Simulation summary

r²SCAN gives CuAlTeS (I212121) (remark: signs depend on the cell's orientation) a Pockels coefficient r52 of 0.68 pm/V, a Pockels coefficient r41 of 0.49 pm/V and a Pockels coefficient r63 of 0.46 pm/V.

r²SCAN predicts that orthorhombic HfTi2Ir2In3 (Amm2) has a principal component of the electric field gradient at the iridium site of 15.2 ×10²¹ V/m², an Ir quadrupolar asymmetry parameter η_Q of 0.34, an Ir quadrupolar coupling magnitude of 299 MHz and an Ir NQR frequency ν_NQR (highest line) of 152 MHz.

r²SCAN gives orthorhombic TaFeRuIr (Pmmm) an Ir quadrupolar coupling magnitude of 345 MHz and an Ir NQR frequency ν_NQR (highest line) of 173 MHz.

r2SCAN+rVV10 with HSE06 band edges gives trigonal La2O3(0001) covered by SrGeTeO6(0001) a ΔE_v (film relative to the substrate) of -2.06 eV and a ΔE_c (film relative to the substrate) of -2.09 eV.

r²SCAN predicts that tetragonal La2HgGe2 (P4/mbm) has a Hg quadrupolar coupling magnitude of 57.3 MHz, a Hg NQR frequency ν_NQR (highest line) of 28.7 MHz and a Ge quadrupolar asymmetry parameter η_Q of 0.03.

r2SCAN with HSE06 band edges gives interstitial Zn in CdZn3O4 (Pmn21) (in the growth that favours it most) (remark: further charges may be stable) a defect formation energy ΔH_D,q (q = +2, E_F = E_V) of -1.60 eV and a defect formation energy ΔH_D,q (q = +1, E_F = E_V) of 0.30 eV.

r²SCAN predicts that Ag3OF2 (C2/m) has a Curie-Weiss temperature θ_CW of 69 K.

HSE06 gives the O_P defect in hexagonal SrAgP (P63/mmc) a (+/0) CTL above the VBM of 0.18 eV, a (+/0) CTL below the CBM of 0.71 eV, a (0/−) CTL above the VBM of 0.39 eV and a (0/−) CTL below the CBM of 0.50 eV.

r2SCAN with HSE06 band edges gives the Mn_Ni defect in orthorhombic Ta2Ni3S8 (Pbam) (Wyckoff position 4g (0.15, 0.27, 0), chemical potential limit giving the lowest defect formation energy) an energy of defect formation with the Fermi level at the gap centre of 0.34 eV.

r2SCAN+rVV10 predicts that BiIn3Te4 (Immm) has a real part of the dielectric function at 633 nm of 1.7.

r2SCAN with spin–orbit coupling predicts that hexagonal Nb3Mn3Ge2Si (P-62m) has a magnetocrystalline anisotropy coefficient of -0.32 MJ/m³ and an E_MCA of -0.091 meV per magnetic atom.

HSE06 predicts that the (As_C–As_C) defect complex in diamond (carbon) (remark: shallow levels aren't counted) has a max. stable charge state of 2 e.

r²SCAN predicts that orthorhombic Sr8Ag3Au2 (Cmmm) has a principal component of the electric field gradient at the gold site of -2.19 ×10²¹ V/m², an Au quadrupolar asymmetry parameter η_Q of 0.47, an Au quadrupolar coupling magnitude of 28.9 MHz and an Au NQR frequency ν_NQR (highest line) of 15.0 MHz.

r2SCAN+rVV10 gives C2/c Cu6Sn5(100) on I-42d SiO2(100) (remark: this method failed a lab check: work of separation) an interfacial work of separation of 0.70 J/m^2.

r2SCAN+rVV10 gives Cu2InGaTe2Se2 (C2) an rms vibrational amplitude of Se in the a direction at 298 K of 0.105 Å, a u_rms(Se) along b at 298 K of 0.106 Å and a root-mean-square displacement of selenium along the c axis at 298 K of 0.104 Å.

r2SCAN+rVV10 with HSE06 band edges predicts that the Gd_Hg defect in orthorhombic CuHg2AlTe4 (Pmn21) (optimal growth conditions for forming the defect) has an energy of defect formation with the Fermi level at the gap centre of 1.50 eV.

r²SCAN gives Ir-193 Moessbauer spectrometry of monoclinic La4IrPtAg2 (P2/m) a quadrupole splitting ΔE_Q of Ir of -0.96 mm/s, a principal component of the electric field gradient at the iridium site of -6.01 ×10²¹ V/m² and an Ir quadrupolar asymmetry parameter η_Q of 0.49.

r²SCAN gives Sc2Ga (P63/mmc) a magnetic ordering (Curie) temperature of 179 K.

r²SCAN predicts that orthorhombic distrontium silicide (Pnma) has a hole polaron effective mass of 0.50 m0.

r2SCAN with spin–orbit coupling gives monoclinic Rb2K2RhO4 (C2/m) a magnetocrystalline anisotropy coefficient of 1.05 MJ/m³ and an E_MCA of 1.2 meV per magnetic atom.

HSE06 with a spin-orbit shift gives the 2D heterostructure BiBrTe/GaSe a calculated band gap of the bottom layer of 2.983 eV and a calculated band gap of the top layer of 1.226 eV.

HSE06 with spin–orbit coupling gives HfNI (R-3m) an undoped electrical conductivity over relaxation time along the a axis at 600 K of 3.6e-05 ×10¹⁸ per Ω m s and an intrinsic c-axis conductivity per unit relaxation time (σ_c/τ) at T = 600 K of 3.2e-06 ×10¹⁸ per Ω m s.

r2SCAN with HSE06 band edges gives the Ga_i defect in tetragonal zinc gallium sulfide (ZnGa2S4) (P-42m) (optimal growth conditions for forming the defect) (remark: further charges may be stable) a defect formation energy ΔH_D,q (q = +3, E_F = E_V) of -3.60 eV.

r2SCAN with HSE06 band edges gives the S_P defect in hexagonal Ba3(BO3)P (P63/mmc) (remark: further charges may be stable) a (+/0) CTL above the VBM of 2.21 eV.

r2SCAN+rVV10 gives monoclinic K2Cu2HgBr6 (C2/m) a principal component of the electric field gradient at the mercury site of 17.3 ×10²¹ V/m², a Hg quadrupolar asymmetry parameter η_Q of 0.15, a Hg quadrupolar coupling magnitude of 162 MHz and a Hg NQR frequency ν_NQR (highest line) of 81.1 MHz.

HSE06 gives the As_i defect in chalcopyrite cadmium silicon diarsenide a (+/0) CTL above the VBM of 0.96 eV, a (+/0) CTL below the CBM of 0.47 eV, a (0/−) CTL above the VBM of 1.06 eV and a (0/−) CTL below the CBM of 0.37 eV.

r2SCAN with spin–orbit coupling gives monoclinic CrRhBr6 (C2) an orbital magnetic moment of chromium with spins along [0.30 0 1] of 0.015 Bohr magnetons and an orbital magnetic moment of rhodium with spins along [0.30 0 1] of 0.003 Bohr magnetons.

r2SCAN shifted to the HSE06 gap predicts that rhombohedral LiPb(CO3)2 (R-3) has a real part of the refractive index at 589 nm with the electric field perpendicular to c of 1.75 and a RI at 589 nm (along c) of 2.03.

r2SCAN with spin–orbit coupling gives α-AgSbS2 (C2/c) a Seebeck coefficient S of the undoped material at 900 K of -347 μV K⁻¹.

r²SCAN gives Ir-193 Moessbauer spectrometry of orthorhombic Zr3Ir2CuZn2Al (Amm2) a quadrupole splitting ΔE_Q of Ir of 5.87 mm/s, a principal component of the electric field gradient at the iridium site of 38.0 ×10²¹ V/m² and an Ir quadrupolar asymmetry parameter η_Q of 0.13.

HSE06 gives rhombohedral RbPt4O8 (R-3m) a calculated band gap E_g of 0.3 eV.

r2SCAN+rVV10 gives triclinic La6TcCl10 (P1) a La 5d orbital occupancy per atom of 1.7, a band center ε_5d − E_VBM of occupied La states of -3.27 eV, a La 4f orbital occupancy per atom of 0.2, a band center ε_4f − E_VBM of occupied La states of -2.80 eV, a Tc 4d orbital occupancy per atom of 6.1 and a band center ε_4d − E_VBM of occupied Tc states of -1.77 eV.